Simulation summary

Crystal  Space group  Theory  Energy above hull [meV/atom]  Cohesive energy [eV/atom]  Density [g/cm³]  Formation energy with spin-orbit coupling [eV/atom]
In5Se7Tl  P21/m  r2SCAN+rVV10  0.0  3.33  6.54  -0.663